DFT results

compound	case	functional	remark	change in the vacuum energy level from the adsorbate-free to the adsorbate-covered surface [eV]
amorphous SiO2 bearing 4.1 OH groups per square nanometer	reacted Sn(NMe2)4 (turned into C8H25N4Sn (with H from the slab, on O)), coverage 0.69 × 10¹⁴ cm⁻²	r2SCAN on r2SCAN+rVV10 geometries	one small patch, and a learned potential made the glass; the surface is metastable, as it has a lower form; other products may be lower	-0.66
Si(100)-(2×1) slab with one OH at the same end of every dimer in a row and one H at the opposite end	adsorbed product of the step O-H* + O-HfCl3* → (O)2HfCl2* + HCl (earlier: HfCl4 binds at O-H and loses Cl as HCl), coverage 0.85 × 10¹⁴ cm⁻²	r2SCAN on r2SCAN+rVV10 geometries	the product may have lower forms	0.57
hydroxylated (0001) surface of α-Al2O3 with a bridging OH density of 15.3 nm⁻²	adsorbed product of the step O-H* + RuCp2 → O-Ru(C5H5)* + CpH, coverage 0.73 × 10¹⁴ cm⁻²	r2SCAN on r2SCAN+rVV10 geometries	the product may have lower forms	0.55
clean (-111) face of HfO2 in the monoclinic phase	intact adsorbed H2O, coverage 0.76 × 10¹⁴ cm⁻²	r2SCAN on r2SCAN+rVV10 geometries	at best metastable, as a reacted form is lower	-0.21